wurtzite GaN, defect pair of a cadmium-on-gallium substitution and a zinc-on-gallium substitution, charge 0, spin 1, about C1 symmetry, nucleus: Cd with 4 N at 2.12 to 2.23 Å, part of the defect, 2.17 Å from the atom with the most spin by HSE06 (remark: the isotropic part lacks core polarization) -> principal ¹¹¹Cd hyperfine value (smallest in size) 363 MHz, principal ¹¹¹Cd hyperfine value (middle in size) 391 MHz, principal ¹¹¹Cd hyperfine value (largest in size) 437 MHz